First-principles data

When an In atom (bonded to 6 O at 2.15 to 2.45 Å) in amorphous InGaZnO4 of low density (5.53 g/cm³) (defect-free, quenched sample 6) is calculated with r²SCAN with semicore states (remark: such values missed their lab check, which had only other elements; a learned potential made the glass), the quadrupole coupling C_Q of ¹¹⁵In is 247 MHz.